- bcc Au: DFT-r2SCAN ħω_p (intraband, unscreened) 9.39 eV, interband absorption edge 1.64 eV, LSPR quality factor −ε′/ε″ (λ = 633 nm) 3.0, solar-weighted absorptance of an optically thick sample 18 %, light transmittance τv of a 10 nm layer 52 %, average interband ε₂ between 800 and 2500 nm 0.03; vs measured: Au (Fm-3m): plasma energy = 8.6 eV (Drude fit to optical data)
- Ti₂Cu (space group I4/mmm, tetragonal): DFT-r2SCAN ħω_p (intraband, unscreened) 3.54 eV, minimum unscreened plasma energy over polarizations 3.21 eV, energy of the lowest-lying plasmon 15.58 eV, LSPR quality factor −ε′/ε″ (λ = 633 nm) 0.07, solar-weighted absorptance of an optically thick sample 40 %, light transmittance τv of a 10 nm layer 17 %
- Hf3Zr2TaN6 (space group C2/m): DFT-r2SCAN ħω_p (intraband, unscreened) 7.02 eV, minimum unscreened plasma energy over polarizations 6.37 eV, energy of the lowest-lying plasmon 3.69 eV, energy width of the transparent range above the plasmon 0.00 eV, LSPR quality factor −ε′/ε″ (λ = 633 nm) 4.0, solar-weighted absorptance of an optically thick sample 13 %
- TiVMo₂ (space group P4/mmm, tetragonal): DFT-r2SCAN ħω_p (intraband, unscreened) 7.36 eV, minimum unscreened plasma energy over polarizations 7.12 eV, energy of the lowest-lying plasmon 11.07 eV, LSPR quality factor −ε′/ε″ (λ = 633 nm) 0.05, solar-weighted absorptance of an optically thick sample 33 %, light transmittance τv of a 10 nm layer 17 %
- Sc₂Pd₃Ag₃ (space group P6₃/mmc, hexagonal): DFT-r2SCAN ħω_p (intraband, unscreened) 2.62 eV, minimum unscreened plasma energy over polarizations 2.48 eV, energy of the lowest-lying plasmon 9.52 eV, solar-weighted absorptance of an optically thick sample 42 %, light transmittance τv of a 10 nm layer 17 %, width of the hyperbolic frequency range 0.00 eV
- MgFeRh₂ (space group P4/mmm, tetragonal): DFT-r2SCAN ħω_p (intraband, unscreened) 5.04 eV, minimum unscreened plasma energy over polarizations 4.71 eV, energy of the lowest-lying plasmon 15.30 eV, solar-weighted absorptance of an optically thick sample 41 %, light transmittance τv of a 10 nm layer 15 %, width of the hyperbolic frequency range 0.00 eV
- PtAuZn₄ (space group C2/m, monoclinic): DFT-r2SCAN ħω_p (intraband, unscreened) 7.63 eV, minimum unscreened plasma energy over polarizations 6.74 eV, energy of the lowest-lying plasmon 14.26 eV, LSPR quality factor −ε′/ε″ (λ = 633 nm) 1.2, solar-weighted absorptance of an optically thick sample 26 %, light transmittance τv of a 10 nm layer 33 %
- SrYPd2Ga2 (space group P-3m1): DFT-r2SCAN ħω_p (intraband, unscreened) 5.02 eV, minimum unscreened plasma energy over polarizations 2.93 eV, energy of the lowest-lying plasmon 12.09 eV, LSPR quality factor −ε′/ε″ (λ = 633 nm) 0.77, solar-weighted absorptance of an optically thick sample 35 %, light transmittance τv of a 10 nm layer 45 %
- Nd2Zn3Ge6 (space group Cmcm): DFT-r2SCAN ħω_p (intraband, unscreened) 2.93 eV, minimum unscreened plasma energy over polarizations 1.68 eV, energy of the lowest-lying plasmon 15.15 eV, solar-weighted absorptance of an optically thick sample 44 %, light transmittance τv of a 10 nm layer 16 %, width of the hyperbolic frequency range 0.00 eV
- Ca₃AuN (space group Pm3̄m, cubic): DFT-r2SCAN ħω_p (intraband, unscreened) 3.50 eV, energy of the lowest-lying plasmon 6.78 eV, solar-weighted absorptance of an optically thick sample 53 %, light transmittance τv of a 10 nm layer 77 %, average interband ε₂ between 800 and 2500 nm 13
- Ca₂Cu₃ZnAs₄ (space group P4̄m2, tetragonal): DFT-r2SCAN ħω_p (intraband, unscreened) 4.62 eV, minimum unscreened plasma energy over polarizations 0.73 eV, energy of the lowest-lying plasmon 15.00 eV, solar-weighted absorptance of an optically thick sample 51 %, light transmittance τv of a 10 nm layer 30 %, width of the hyperbolic frequency range 1.03 eV
- La₄BiNSe₂ (space group Cmcm, orthorhombic): r²SCAN+rVV10 ħω_p (intraband, unscreened) 2.06 eV, minimum unscreened plasma energy over polarizations 1.34 eV, energy of the lowest-lying plasmon 11.70 eV, solar-weighted absorptance of an optically thick sample 65 %, light transmittance τv of a 10 nm layer 51 %, width of the hyperbolic frequency range 0.00 eV
- Ti₅TaSn₂ (space group I4/mmm, tetragonal): DFT-r2SCAN ħω_p (intraband, unscreened) 2.95 eV, energy of the lowest-lying plasmon 17.35 eV, solar-weighted absorptance of an optically thick sample 45 %, light transmittance τv of a 10 nm layer 20 %, width of the hyperbolic frequency range 0.00 eV, average interband ε₂ between 800 and 2500 nm 35
- Mn (space group Im3̄m, cubic): DFT-r2SCAN ħω_p (intraband, unscreened) 5.94 eV, energy of the lowest-lying plasmon 6.31 eV, solar-weighted absorptance of an optically thick sample 47 %, light transmittance τv of a 10 nm layer 44 %, average interband ε₂ between 800 and 2500 nm 4.6
- Hf₃Ni₈Cu (space group R3m, rhombohedral): DFT-r2SCAN ħω_p (intraband, unscreened) 2.47 eV, minimum unscreened plasma energy over polarizations 2.15 eV, energy of the lowest-lying plasmon 16.03 eV, LSPR quality factor −ε′/ε″ (λ = 633 nm) 0.36, solar-weighted absorptance of an optically thick sample 36 %, light transmittance τv of a 10 nm layer 20 %
- Y3Pt2 (space group P-3m1): DFT-r2SCAN ħω_p (intraband, unscreened) 3.87 eV, minimum unscreened plasma energy over polarizations 3.79 eV, energy of the lowest-lying plasmon 12.03 eV, LSPR quality factor −ε′/ε″ (λ = 633 nm) 0.29, solar-weighted absorptance of an optically thick sample 47 %, light transmittance τv of a 10 nm layer 40 %
- LaMg₂Al₂ (space group I4/mmm, tetragonal): DFT-r2SCAN ħω_p (intraband, unscreened) 3.79 eV, minimum unscreened plasma energy over polarizations 3.52 eV, energy of the lowest-lying plasmon 12.17 eV, LSPR quality factor −ε′/ε″ (λ = 633 nm) 0.13, solar-weighted absorptance of an optically thick sample 39 %, light transmittance τv of a 10 nm layer 22 %
- YScIr₄ (space group F4̄3m, cubic): DFT-r2SCAN ħω_p (intraband, unscreened) 2.73 eV, energy of the lowest-lying plasmon 14.88 eV, LSPR quality factor −ε′/ε″ (λ = 633 nm) 0.12, solar-weighted absorptance of an optically thick sample 32 %, light transmittance τv of a 10 nm layer 9 %, average interband ε₂ between 800 and 2500 nm 62
- SrGe2 (space group R-3m): DFT-r2SCAN ħω_p (intraband, unscreened) 1.66 eV, minimum unscreened plasma energy over polarizations 1.40 eV, energy of the lowest-lying plasmon 0.56 eV, interband absorption edge 0.94 eV, energy width of the transparent range above the plasmon 0.38 eV, solar-weighted absorptance of an optically thick sample 58 %
- Pt₃Se₄ (space group Fd3̄m, cubic): DFT-r2SCAN ħω_p (intraband, unscreened) 2.24 eV, energy of the lowest-lying plasmon 20.34 eV, solar-weighted absorptance of an optically thick sample 47 %, light transmittance τv of a 10 nm layer 23 %, average interband ε₂ between 800 and 2500 nm 24
- TiTaW₆ (space group P4/mmm, tetragonal): DFT-r2SCAN ħω_p (intraband, unscreened) 6.91 eV, energy of the lowest-lying plasmon 15.47 eV, LSPR quality factor −ε′/ε″ (λ = 633 nm) 0.10, solar-weighted absorptance of an optically thick sample 36 %, light transmittance τv of a 10 nm layer 21 %, width of the hyperbolic frequency range 0.00 eV
- Y₄Pt₃Sn (space group Pmm2, orthorhombic): DFT-r2SCAN ħω_p (intraband, unscreened) 3.58 eV, minimum unscreened plasma energy over polarizations 1.84 eV, energy of the lowest-lying plasmon 12.93 eV, LSPR quality factor −ε′/ε″ (λ = 633 nm) 0.11, solar-weighted absorptance of an optically thick sample 45 %, light transmittance τv of a 10 nm layer 32 %
- V₂BC (space group Cmcm, orthorhombic): DFT-r2SCAN ħω_p (intraband, unscreened) 4.22 eV, minimum unscreened plasma energy over polarizations 4.00 eV, energy of the lowest-lying plasmon 12.01 eV, LSPR quality factor −ε′/ε″ (λ = 633 nm) 0.08, solar-weighted absorptance of an optically thick sample 43 %, light transmittance τv of a 10 nm layer 24 %
- Mg8PdCu2 (space group C2/m): DFT-r2SCAN ħω_p (intraband, unscreened) 6.35 eV, minimum unscreened plasma energy over polarizations 5.59 eV, energy of the lowest-lying plasmon 11.43 eV, LSPR quality factor −ε′/ε″ (λ = 633 nm) 1.2, solar-weighted absorptance of an optically thick sample 19 %, light transmittance τv of a 10 nm layer 24 %